hybrid DFT (HSE06) gives strontium orthosilicate [P$\bar{3}$m1] a calculated E$_g$^dir of 4.35 eV and a calculated electronic band gap E$_g$ with SOC included of 3.93 eV.